{"formula": "bare (10-10) face of GaN", "case": "O atom (in C5HF6O2; bonded to C, and to Ga of the surface; O-C 1.38 Å, O-surface Ga 1.89 Å) of reacted hexafluoroacetylacetone (enol) (split into C5HF6O2 (on Ga and N) and H (on N)), adsorbed at a surface density of 1.01 × 10¹⁴ per cm²", "xc": "HSE06 ΔSCF on r2SCAN+rVV10 geometries", "remark": "not checked against measurements; other products may be lower", "O 1s CLBE shift referenced to the O bonded to C in the free Hhfac molecule [eV]": -3.22}
{"formula": "Si-Cl bond cleavage in Si(SiH3)3-Cl (cluster model of halogen-etched Si) by aqueous HF2⁻", "case": "1 M etchant, 2 more waters treated explicitly, associative channel", "xc": "r2SCAN-D4/SMD//B3LYP-D4", "remark": "this method missed its lab check; no saddle was found, so a constrained structure stands in for it", "ΔG(isolated reactants → transition state 2) for cleavage of the Si–Cl bond at 25 °C [kJ mol⁻¹]": -2.0}